1. gaseous Et2O, name: diethyl ether: B2GP-PLYP-D3(BJ)//ωB97X-D3(BJ) vertical IE 9.78 eV, adiabatic ionization potential 9.47 eV
2. gaseous SiH2(OH), name: dihydrido(hydroxo)silicon: r2SCAN-D4//ωB97X-D3(BJ) (remark: not checked against measurements) vertical IE 8.45 eV, adiabatic ionization potential 7.47 eV, vertical electron affinity 0.38 eV, adiabatic electron affinity 1.00 eV, VDE (anion) 1.70 eV
3. gaseous Mg(tBu)Cl, name: (tert-butyl)chloromagnesium: r2SCAN-D4//ωB97X-D3(BJ) (remark: not checked against measurements) vertical IE 8.10 eV, adiabatic ionization potential 7.33 eV, vertical electron affinity 0.19 eV, adiabatic electron affinity 0.86 eV, VDE (anion) 1.35 eV
4. gaseous MePO3H2, name: methylphosphonic acid: B2GP-PLYP-D3(BJ)//ωB97X-D3(BJ) vertical IE 11.11 eV
5. gaseous TiFCl, name: chlorofluorotitanium: PBE0-D3(BJ)//ωB97X-D3(BJ) vertical IE 8.21 eV
6. gaseous MgEtCl, name: chloro(ethyl)magnesium: r2SCAN-D4//ωB97X-D3(BJ) (remark: not checked against measurements) vertical IE 8.91 eV, adiabatic ionization potential 8.24 eV, adiabatic electron affinity 0.67 eV, VDE (anion) 1.19 eV
7. gaseous BMe(OH), name: hydroxo(methyl)boron: PBE0-D3(BJ)//ωB97X-D3(BJ) (remark: not checked against measurements) vertical IE 7.82 eV, adiabatic ionization potential 6.26 eV, adiabatic electron affinity -0.01 eV, VDE (anion) 0.25 eV
8. gaseous MnCp, name: (cyclopentadienyl)manganese: CCSD(T)//ωB97X-D3(BJ) vertical IE 7.03 eV, adiabatic ionization potential 6.81 eV
9. gaseous ScF3, name: scandium trifluoride: CCSD(T)//ωB97X-D3(BJ) (remark: not checked against measurements) vertical IE 14.51 eV, vertical electron affinity 0.74 eV, adiabatic electron affinity 0.99 eV, VDE (anion) 1.29 eV
10. gaseous Si(NEt2)(OMe)2, name: (diethylamido)dimethoxosilicon: ωB97M-V//ωB97X-D3(BJ) (remark: not checked against measurements) vertical IE 6.95 eV, adiabatic ionization potential 5.39 eV, vertical electron affinity 0.45 eV, adiabatic electron affinity 1.43 eV, VDE (anion) 2.20 eV
11. gaseous GeMe2(CF3), name: dimethyl(trifluoromethyl)germanium: B2GP-PLYP-D3(BJ)//ωB97X-D3(BJ) (remark: not checked against measurements) vertical IE 8.29 eV, adiabatic ionization potential 7.23 eV, vertical electron affinity 1.23 eV, adiabatic electron affinity 2.01 eV, VDE (anion) 2.62 eV
12. gaseous ZrCl2Br2, name: dibromodichlorozirconium: r2SCAN-D4//ωB97X-D3(BJ) vertical IE 10.51 eV
13. gaseous MoO2I2, name: diiododioxomolybdenum: PBE0-D3(BJ)//ωB97X-D3(BJ) (remark: not checked against measurements) vertical IE 9.79 eV, adiabatic ionization potential 9.81 eV, adiabatic electron affinity 2.85 eV
14. gaseous Cr(OH)2, name: dihydroxochromium: PBE0-D3(BJ)//ωB97X-D3(BJ) (remark: not checked against measurements) vertical IE 8.52 eV, adiabatic ionization potential 8.05 eV, vertical electron affinity 0.32 eV, adiabatic electron affinity 0.90 eV, VDE (anion) 1.33 eV
15. gaseous Ni(NH2), name: amidonickel: B2GP-PLYP-D3(BJ)//ωB97X-D3(BJ) (remark: not checked against measurements; spin-contaminated; an electronic state is unsure) vertical IE 7.01 eV, vertical electron affinity 0.87 eV
16. gaseous ScI2(OH), name: hydroxodiiodoscandium: CCSD(T)//ωB97X-D3(BJ) (remark: not checked against measurements) vertical IE 9.46 eV, adiabatic ionization potential with rearrangement of the cation 9.03 eV, adiabatic electron affinity 1.48 eV